DFT results

DSH run on chalcostibite CuSbS2 (space group Pnma) finished: computed direct gap Eg,dir = 1.683 eV; vs expt.: smallest direct gap 1.6 eV (300 K, optical absorption)
BEEF-vdW run on Ag7Pt (space group Fm-3m) finished: cell volume per atom = 18 A^3/atom
MACE-MPA-0 (machine-learned potential) run on tetragonal Ni2Nb (space group I4/mmm, tetragonal) finished: C44 = 99.65 GPa, ν (Hill average) = 0.325
rev-vdW-DF2 run on V4Mo (space group R-3m), at 12 GPa finished: cell volume per atom = 13 A^3/atom